SrMg6La5, (001) film, about 8 Å thick ({110} on the underlying cubic axes), with Lu for the outermost La by HSE -> calculated band gap 0.00 eV
Ti3Ga2N (P4132) by r²SCAN -> volume 13.3 Å³ per atom
Ga2PdSc4Zn (R-3m), (11-20) facet, 9.3-Å-thick slab by HSE (remark: doubtful: it includes the strain energy of another functional's geometry) -> surface energy 1.37 J/m²
TbNi2P2 (I4/mmm), (100) surface, 7.7 Å film by HSE -> magnetic moment 1.32 μB per atom
Cu4RhTa (F-43m) by HSE -> density of states within about 0.4 eV of the Fermi level 0.218 states/eV per atom
Au4InSi (P-1), (1 0 0) facet, 4.5-Å-thick slab by GGA-PBEsol -> work function 4.64 eV
chalcopyrite As2SiZn (I-42d), Ge-on-Zn substitution, 1-in-10 replacement by HSE -> calculated widest gap near the Fermi level 0.959 eV, calculated gap between filled and empty levels 0.439 eV; vs experimental value: undoped As2SiZn (chalcopyrite, I-42d): band gap = 1.7 eV (298 K)
CuSbTe (P213), Br-on-Te substitution, 1-in-8 replacement by GGA-PBEsol -> density of states within about 0.4 eV of the Fermi level 0.493 states/eV per atom
FeMoO4 (F-43m), As-on-O substitution, 1-in-16 replacement by optB88-vdW+U -> density of states within about 0.4 eV of the Fermi level 0.065 states/eV per atom, spin polarisation near the Fermi level -55.05 %, largest spin moment on one atom 3.727 μB
NiSn3 (P63/m) by GGA-PBEsol -> volume 21.3 Å³ per atom
ZnMoO4 (P2/c), (110) surface, 3.6 Å film by r²SCAN -> ionization energy 7.87 eV
Al4Si (I4/m), (1 0 1) facet, 13.5-Å-thick slab by TM -> work function 4.19 eV
InSeTl (C2/m) by PET-OMat-S (machine-learned potential) (remark: without LO-TO splitting) -> highest zone-center phonon 125 cm⁻¹
K2PbSSe (P21/m), (0 1 0) facet, 4.3-Å-thick slab by optB88-vdW -> ionization energy 3.80 eV
Cu5Ni (P-3m1) by HSE12s -> magnetic moment 0.18 μB per atom
C5NbTa2V2 (I4/mmm), (1 1 0) facet, 6.5-Å-thick slab by r2SCAN+SOC -> work function 3.67 eV
CrMo2W (F-43m), (1 1 0) facet, 4.3-Å-thick slab by PBEsol+SOC -> magnetic moment 0.06 μB per atom
MgPt2In (P4/mmm), Fe substituting for Pt, 1 in 16 by MS-PBEl (remark: doubtful: it includes the strain energy of another functional's geometry) -> substitution energy 1.61 eV
AlGaGe (F-43m), (1 1 0) facet, 4.4-Å-thick slab by mBEEF -> work function 4.45 eV
Ge2ScY (Pmc21), (0 1 0) facet, 16.7-Å-thick slab by r2SCAN+D3(BJ)-ATM -> work function 3.51 eV
Ca2Rh (I4/mcm), (1 0 1) facet, 11.5-Å-thick slab by HSE -> density of states within about 0.2 eV of the Fermi level 0.481 states/eV per atom
Te (Pm-3m), (0 0 1) facet, 9.7-Å-thick slab by PET-OMAD-S (machine-learned potential) -> surface energy 0.10 J/m²
Cd5HgMgTe7 (P1), neutral Hg-on-Cd antisite defect (site 2 of 5), 28-atom host supercell, chemical potentials taken from the elemental phases by PET-OMat-S (machine-learned potential) -> formation energy 0.63 eV
As2In4NP (Pmm2), neutral P-on-In antisite defect (next to 2 N), 32-atom host supercell, chemical potentials taken from the elemental phases by GGA-PBEsol -> formation energy 1.02 eV
CaMg3Sr2, thin (110)-oriented layer, approximately 9 Å thick, indexed in the ordered unit cell, with Y on the outermost Ca sites by GGA-PBEsol -> calculated band gap 0.00 eV
BrCdClO2Pb2 (P-1) by r2SCAN+rVV10 -> formation energy -1.40 eV per atom
AlB3N4 (R3m), (11-20) facet, 6.7-Å-thick slab by r²SCAN -> calculated smallest direct gap 2.711 eV
AsGaIn4P4 (Imm2) by HSE -> calculated band gap 1.22 eV
CrN6Ti5 (C2/m), (0 1 0) facet, 13.3-Å-thick slab by BLYP (remark: not the ground state) -> density of states within about 0.2 eV of the Fermi level 0.481 states/eV per atom, spin polarisation near the Fermi level 11.56 %, largest spin moment on one atom 2.092 μB
CrN4V2W (P-6m2), neutral N vacancy (next to 3 Cr and 3 V), 32-atom host supercell, chemical potentials taken from the elemental phases by GGA-PBEsol -> formation energy 2.43 eV
Ge3SiSn (Cm), neutral Si vacancy (site 2 of 2), 30-atom host supercell, chemical potentials taken from the elemental phases by AM05 (remark: doubtful: it includes the strain energy of another functional's geometry) -> formation energy 2.27 eV
BrInO4Sb2 (P4/mmm), neutral Sb-on-In antisite defect, 32-atom host supercell, chemical potentials taken from the elemental phases by r²SCAN -> formation energy 2.48 eV